r2SCAN+D3(BJ) predicts that Si2TeS3 [Cm] has a calculated bandgap energy of 2.16 eV.